Computed values

* amorphous Al2O3 on amorphous InGaZnO4, added W atom (bonded to 4 O at 1.74 to 1.82 Å; 1.4 Å into the amorphous InGaZnO4 from the interface) at W on Ga's site with added F (charge +2; at the interface) in a stack: r2SCAN ΔSCF on HSE06 geometries (remark: atoms' shifts narrowly missed their lab check; one small model of the interface; includes a wider rearrangement of the stack; atoms move off their sites; a final state kept from drawing electrons into an empty level) W 4f7/2 BE vs. amorphous InGaZnO₄ VBM (calibrated to one measured line) 33.82 eV
* Ir(111)-(2×2)-O (θ = 1/4, fcc sites), W atom (in Cl3OW; bonded to O and 3 Cl, and to O and Ir of the surface) of reacted WOCl4 (split into Cl3OW (on Ir and O) and Cl (on Ir)), adsorbate coverage of 0.98 per nm²: PBEsol ΔSCF on r2SCAN+rVV10 geometries (remark: its lab check passed, but had no case like this; its calibration, in a metal, may not carry over; other products may be lower; less sure for a transition metal in a compound) W 4f7/2 core-level binding energy relative to E_F (calibrated against one experimental peak) 33.35 eV
* pristine W(110), surface W atom (bonded to 10 W, and to C of the adsorbate; level with the adsorbate-free surface's top heavy atom; one of 3 alike) beside the adsorbed product of the step Ru(dmbd)(CO)3 → Ru(dmbd)(CO)2* + CO* (dmbd = 2,3-dimethylbutadiene), adsorbate coverage of 0.88 per nm²: r2SCAN ΔSCF on r2SCAN+rVV10 geometries (remark: its lab check passed, but had no case like this; the product may have lower forms) W 4f7/2 core-level binding energy relative to E_F (calibrated against one experimental peak) 31.17 eV, ΔBE(W 4f7/2) vs. the substrate peak -0.23 eV, initial-state contribution to the substrate-referenced tungsten 4f7/2 binding-energy shift -0.19 eV, relaxation contribution to the W 4f7/2 chemical shift with respect to the substrate peak -0.04 eV
* orthorhombic Hf0.5Zr0.5O2 between W(001) electrodes, W atom (bonded to 1 F at 2.20 Å and 7 W at 2.60 to 3.28 Å; bonded to the added F; in the electrode's outer plane that the polarization points towards) at F on O's site (2.1 Å into the orthorhombic Hf0.5Zr0.5O2 from the electrode's outer plane that the polarization points towards) in a stack: PBEsol ΔSCF on r2SCAN geometries (remark: atoms' shifts narrowly missed their lab check; one small model of the interface) W 4f7/2 BE (vs. E_F, calibrated to one measured line) 30.90 eV, W 4f core-electron binding energy (CEBE) minus its mean inside the electrode without the defect -0.14 eV, W 4f ΔBE (initial-state part, ref. mean BE inside the electrode without the defect) 0.04 eV, ΔE_B(W 4f), final-state component, with zero at the mean line inside the electrode of the defect-free stack -0.18 eV
* (-111)-oriented monoclinic HfO₂ after surface hydroxylation (2.3 × 10¹⁴ terminal and 2.3 × 10¹⁴ bridging OH groups/cm²), W atom (in C5O5W; bonded to 5 C, and to O of the surface) of the adsorbed product of the step W(CO)6 → W(CO)5* + CO, adsorbate coverage of 0.76 per nm²: HSE06 ΔSCF on r2SCAN+rVV10 geometries (remark: its lab check passed, but had no case like this; its calibration, in a metal, may not carry over; the product may have lower forms; less sure for a transition metal in a compound) E_B(W 4f7/2) (adsorbate-free surface E_vac = 0, calibrated to one experimental line) 36.56 eV
* W(110)/a-Al₂O₃/W(110), W atom (bonded to 9 W at 2.68 to 3.21 Å and 1 Al at 2.78 Å; in the electrode's outer plane) in a stack: PBEsol ΔSCF on r2SCAN geometries (remark: atoms' shifts narrowly missed their lab check; one small model of the interface; the stack has a lower, rebuilt form) W 4f7/2 BE (vs. E_F, calibrated to one measured line) 30.89 eV, ΔE_B(W 4f) relative to the mean line inside the electrode -0.25 eV, initial-state contribution to the W 4f core-level shift relative to the mean line inside the electrode -0.10 eV, W 4f BE shift due to final-state effects, relative to the mean BE inside the electrode -0.15 eV
* H-terminated Si₀.₅Ge₀.₅(100)-(2×1) (one H per dimer atom), W atom (in F5W; bonded to 5 F, and to Si of the surface) of the adsorbed product of the step Si-H* + WF6 → Si-WF5* + HF, adsorbate coverage of 0.82 per nm²: HSE06 ΔSCF on r2SCAN+rVV10 geometries (remark: its lab check passed, but had no case like this; one random arrangement of the alloy; its calibration, in a metal, may not carry over; the product may have lower forms; less sure, as electrons probably drifted into a level that the hole pulls down; less sure for a transition metal in a compound) E_B(W 4f7/2) (adsorbate-free surface E_vac = 0, calibrated to one experimental line) 40.41 eV
* TiN(100) (clean surface), W atom (in F5W; bonded to 5 F, and to N of the surface) of the adsorbed product of the step WF6 → WF5* + F*, adsorbate coverage of 0.86 per nm²: PBEsol ΔSCF on r2SCAN+rVV10 geometries (remark: its lab check passed, but had no case like this; the program warned about the relaxation's electronic state; its calibration, in a metal, may not carry over; the product may have lower forms; about the mean of a spin-split line; less sure for a transition metal in a compound) W 4f7/2 core-level binding energy relative to E_F (calibrated against one experimental peak) 32.86 eV
* pristine Rh(111), W atom (in Cl4W; bonded to 4 Cl, and to 3 Rh of the surface) of the adsorbed product of the step WCl5 → WCl4* + Cl*, adsorbate coverage of 1.01 per nm²: RPBE ΔSCF on r2SCAN+rVV10 geometries (remark: its lab check passed, but had no case like this; its calibration, in a metal, may not carry over; the product may have lower forms; less sure for a transition metal in a compound) W 4f7/2 core-level binding energy relative to E_F (calibrated against one experimental peak) 32.44 eV
* MgO(100) (clean surface), W atom (bonded to 4 N, and to O of the surface) of intact adsorbed W(NtBu)2(NMe2)2, adsorbate coverage of 0.57 per nm²: PBEsol ΔSCF on r2SCAN+rVV10 geometries (remark: its lab check passed, but had no case like this; its calibration, in a metal, may not carry over; less sure for a transition metal in a compound) E_B(W 4f7/2) (adsorbate-free surface E_vac = 0, calibrated to one experimental line) 37.65 eV
* pristine Ta(110), W atom (in Cl4W; bonded to 4 Cl, and to 4 Ta of the surface) of the adsorbed product of the step WCl5 → WCl4* + Cl*, adsorbate coverage of 0.81 per nm²: PBEsol ΔSCF on r2SCAN+rVV10 geometries (remark: its lab check passed, but had no case like this; its calibration, in a metal, may not carry over; the product may have lower forms; less sure for a transition metal in a compound) W 4f7/2 core-level binding energy relative to E_F (calibrated against one experimental peak) 31.14 eV